ScAl3 (Pm-3m, no. 221), L1₂ structure, uniaxial deformation normal to (100) with the transverse lattice parameters held fixed; r2SCAN meta-GGA; σ_true at 1.2% tensile strain: 2.40 GPa; σ_true at 3% tensile strain: 5.69 GPa; σ_true at 6% tensile strain: 10.2 GPa; σ_true at 9% tensile strain: 13.7 GPa; σ_true at 12% tensile strain: 15.5 GPa
RuSi (Pm-3m, no. 221), stretched along [111] with all other stress components relaxed to a constant 4 GPa hydrostatic pressure, stress and strain in excess of their hydrostatic values; r2SCAN meta-GGA (remark: past the first instability in r2SCAN); σ_true at 25% tensile strain: 23.4 GPa; σ_true at 27.5% tensile strain: 23.2 GPa; σ_true at 30% tensile strain: 23.0 GPa; σ_true at 32.5% tensile strain: 22.7 GPa
ZrN (Fm-3m, no. 225), relaxed [111] tensile loading at a fixed hydrostatic pressure of −2 GPa, stress and strain measured from equilibrium at that pressure; r2SCAN meta-GGA; σ_true at 1% tensile strain: 3.24 GPa; σ_true at 2.5% tensile strain: 8.11 GPa; σ_true at 5% tensile strain: 16.1 GPa; σ_true at 7.5% tensile strain: 24.0 GPa; σ_true at 10% tensile strain: 31.8 GPa; σ_true at 12.5% tensile strain: 39.4 GPa
W (Im-3m, no. 229), ordered alloy formed by replacing 1 out of every 16 W atoms with Ir, charge-neutral W15Ir cell with Pm-3m symmetry, uniaxial tensile loading along [100], all other stress components relaxed to zero; r2SCAN meta-GGA; σ_true at 15% tensile strain: 25.0 GPa
AlN (P6_3mc, no. 186), ordered alloy formed by replacing 1 out of every 8 Al atoms with C, wz-Al7CN8, charge-neutral, SG Cm, stretched along [0001] under uniaxial stress conditions; RPBE (remark: the cell distorts with no load, and only one orientation of that was followed); σ_true at 10.8% tensile strain: 25.6 GPa; σ_true at 11.2% tensile strain: 25.6 GPa; σ_true at 11.6% tensile strain: 25.2 GPa; σ_true at 11.9% tensile strain: 24.5 GPa; σ_true at 12.5% tensile strain: 19.7 GPa
GaN (F-43m), in tension along [111], other stresses relaxed; r2SCAN meta-GGA; σ_true at 1% tensile strain: 3.79 GPa; σ_true at 2.5% tensile strain: 9.26 GPa; σ_true at 5% tensile strain: 17.8 GPa; σ_true at 7.5% tensile strain: 25.3 GPa; σ_true at 10% tensile strain: 31.1 GPa; σ_true at 12.5% tensile strain: 34.4 GPa
Ru (Fm-3m), under a constant hydrostatic tension of 2 GPa, in tension along [100], other stresses relaxed, stress and strain counted from the hydrostatic state; r2SCAN meta-GGA (remark: past the first instability in r2SCAN); σ_true at 7.5% tensile strain: 23.9 GPa; σ_true at 10% tensile strain: 30.7 GPa; σ_true at 12.5% tensile strain: 36.7 GPa; σ_true at 15% tensile strain: 41.6 GPa; σ_true at 17.5% tensile strain: 45.1 GPa; σ_true at 20% tensile strain: 47.1 GPa
ZrO2 (P4_2/nmc, no. 137), tetragonal phase, pulled along [110] with every other stress component zero; r2SCAN meta-GGA (remark: past the first instability in r2SCAN); σ_true at 50% tensile strain: 96.2 GPa; σ_true at 52.5% tensile strain: 95.7 GPa; σ_true at 55% tensile strain: 94.4 GPa
AlAs (F-43m, no. 216), stretched along [100] with all other stress components relaxed to a constant 4 GPa hydrostatic pressure, stress and strain in excess of their hydrostatic values; r2SCAN meta-GGA (remark: past the first instability in r2SCAN); σ_true at 27.5% tensile strain: 28.1 GPa; σ_true at 30% tensile strain: 29.2 GPa; σ_true at 32.5% tensile strain: 29.6 GPa; σ_true at 35% tensile strain: 28.9 GPa
CuI (F-43m, no. 216), tensile loading in the [100] direction, uniaxial stress state; r2SCAN meta-GGA; σ_true at 1% tensile strain: 0.25 GPa; σ_true at 2.5% tensile strain: 0.67 GPa; σ_true at 5% tensile strain: 1.42 GPa; σ_true at 7.5% tensile strain: 2.19 GPa; σ_true at 10% tensile strain: 3.03 GPa; σ_true at 12.5% tensile strain: 3.89 GPa
CdTe (F-43m, no. 216), uniaxial strain ⊥ (100), zero transverse strain; r2SCAN meta-GGA (remark: past the first instability in r2SCAN); σ_true at 45% tensile strain: 11.8 GPa; σ_true at 48% tensile strain: 11.8 GPa; σ_true at 51% tensile strain: 11.8 GPa; σ_true at 54% tensile strain: 11.7 GPa; σ_true at 57% tensile strain: 11.6 GPa
Cu (Fm-3m), ordered alloy with Sb on 1 of 16 Cu sites, neutral Cu15Sb cell of symmetry Im-3m, in tension along [110], other stresses relaxed; RPBE; σ_true at 1% tensile strain: 0.97 GPa; σ_true at 2.5% tensile strain: 2.04 GPa; σ_true at 5% tensile strain: 3.13 GPa; σ_true at 5.6% tensile strain: 3.26 GPa; σ_true at 6.2% tensile strain: 3.36 GPa; σ_true at 7.5% tensile strain: 3.44 GPa
InN (P6_3mc, no. 186), B4 structure, tensile axis ∥ [10-10], uniaxial stress state; DFT (PBEsol); σ_true at 15% tensile strain: 21.7 GPa; σ_true at 16.7% tensile strain: 23.1 GPa; σ_true at 17.1% tensile strain: 23.0 GPa; σ_true at 17.5% tensile strain: 23.1 GPa; σ_true at 17.8% tensile strain: 22.7 GPa
Ni3Si (Pm-3m, no. 221), L12, pulled along [100], free to relax laterally and in shear; RPBE (remark: past the first instability in r2SCAN); σ_true at 35% tensile strain: 35.0 GPa; σ_true at 37.5% tensile strain: 34.1 GPa
Al3Nb (I4/mmm, no. 139), D0₂₂, uniaxial tension along [111], other stresses relaxed; DFT (PBEsol); σ_true at 1% tensile strain: 2.54 GPa; σ_true at 2.5% tensile strain: 6.06 GPa; σ_true at 5% tensile strain: 11.1 GPa; σ_true at 7.5% tensile strain: 15.3 GPa; σ_true at 10% tensile strain: 18.4 GPa; σ_true at 12.5% tensile strain: 20.6 GPa
BAs (F-43m), under a constant hydrostatic tension of 2 GPa, in tension along [100], other stresses relaxed, stress and strain counted from the hydrostatic state; DFT (PBEsol); σ_true at 1% tensile strain: 2.44 GPa; σ_true at 2.5% tensile strain: 6.11 GPa; σ_true at 5% tensile strain: 12.2 GPa; σ_true at 7.5% tensile strain: 18.0 GPa; σ_true at 10% tensile strain: 23.6 GPa; σ_true at 12.5% tensile strain: 28.8 GPa
ZnS (F-43m), in tension along [110], other stresses relaxed; RPBE; σ_true at 30% tensile strain: 9.46 GPa
AlSb (F-43m, no. 216), tensile loading in the [100] direction, uniaxial stress state; DFT (PBEsol); σ_true at 1% tensile strain: 0.55 GPa; σ_true at 2.5% tensile strain: 1.41 GPa; σ_true at 5% tensile strain: 2.94 GPa; σ_true at 7.5% tensile strain: 4.54 GPa; σ_true at 10% tensile strain: 6.21 GPa; σ_true at 12.5% tensile strain: 7.87 GPa
CaO (Fm-3m, no. 225), tensile loading in the [110] direction, uniaxial stress state; r2SCAN meta-GGA (remark: past the first instability in r2SCAN); σ_true at 17.5% tensile strain: 22.0 GPa; σ_true at 20% tensile strain: 23.3 GPa; σ_true at 22.5% tensile strain: 24.2 GPa; σ_true at 25% tensile strain: 24.9 GPa; σ_true at 27.5% tensile strain: 25.2 GPa; σ_true at 30% tensile strain: 25.2 GPa
SnO (P4/nmm), litharge structure, in tension along [001], other stresses relaxed; r2SCAN+rVV10; σ_true at 13.8% tensile strain: 1.98 GPa; σ_true at 15% tensile strain: 1.97 GPa; σ_true at 17.5% tensile strain: 1.96 GPa; σ_true at 20% tensile strain: 1.92 GPa
TiSi2 (P6_222, no. 180), C40-type structure, tensile axis [2-1-10], uniaxial stress state; DFT (PBEsol); σ_true at 1% tensile strain: 3.16 GPa; σ_true at 2.5% tensile strain: 7.54 GPa; σ_true at 5% tensile strain: 13.8 GPa; σ_true at 7.5% tensile strain: 18.8 GPa; σ_true at 10% tensile strain: 22.6 GPa; σ_true at 12.5% tensile strain: 25.2 GPa
AlCo (Pm-3m, no. 221), tensile loading in the [211] direction, uniaxial stress state; DFT (PBEsol); σ_true at 15% tensile strain: 22.6 GPa; σ_true at 17.5% tensile strain: 23.2 GPa; σ_true at 20% tensile strain: 23.6 GPa; σ_true at 22.5% tensile strain: 23.6 GPa; σ_true at 23.8% tensile strain: 23.4 GPa; σ_true at 25% tensile strain: 22.8 GPa
NbN (Fm-3m, no. 225), uniaxial strain ⊥ (111), zero transverse strain; RPBE (remark: in r2SCAN the structure is unstable, or nearly so, even before it's strained); σ_true at 54% tensile strain: 75.0 GPa; σ_true at 57% tensile strain: 74.1 GPa; σ_true at 60% tensile strain: 72.8 GPa
HfN (Fm-3m, no. 225), tensile loading in the [110] direction, uniaxial stress state; RPBE (remark: past the first instability in r2SCAN); σ_true at 35% tensile strain: 40.8 GPa; σ_true at 37.5% tensile strain: 40.5 GPa; σ_true at 40% tensile strain: 40.0 GPa